With r2SCAN, we obtain for substitutional Al next to substitutional N in Si (charge -1, Cs symmetry, local vibrational mode: the 2nd highest of 2) a change in harmonic vibrational frequency on ¹⁵N labelling of the ¹⁴N atom of the defect of -16.0 cm-1.

Calculations on Si on In's site next to interstitial H in zinc-blende InP (space group F-43m) (charge 0, C3v symmetry, local vibrational mode: the 2nd highest of 7, a bend or wag of H across its bond to Si, 2-fold degenerate) with r2SCAN yield a deuterium isotopic shift Δν in the harmonic approximation (D substituted for the defect H) of -256.3 cm-1 and a ν(H)/ν(D) (harmonic, H → D at the defect) of 1.399.

Calculations on an O-for-As substitution in AlAs (charge +1, C3v symmetry, local vibrational mode: the highest of 5, 2-fold degenerate) with r2SCAN (remark: the structure may be metastable in r2SCAN) yield a Δω_harm (¹⁶O → ¹⁸O at the defect O) of -17.9 cm-1.

With r2SCAN, we obtain for a N-for-O substitution next to H at an interstitial site in orthorhombic HfO2 (space group Pca21) (charge +2, at a 3-fold site of O, C1 symmetry, local vibrational mode: the highest of 4, mainly a stretch of N-H) a deuterium isotopic shift Δν in the harmonic approximation (D substituted for the defect H) of -925.1 cm-1, a ν(H)/ν(D) (harmonic, H → D at the defect) of 1.370 and a change in harmonic vibrational frequency on ¹⁵N labelling of the ¹⁴N atom of the defect of -7.3 cm-1.

With r2SCAN, we obtain for a Hf-for-Al substitution next to H at an interstitial site in theta-Al2O3 (space group C2/m) (charge -2, Cs symmetry, local vibrational mode: the 2nd highest of 3) a deuterium isotopic shift Δν in the harmonic approximation (D substituted for the defect H) of -415.3 cm-1 and a ν(H)/ν(D) (harmonic, H → D at the defect) of 1.384.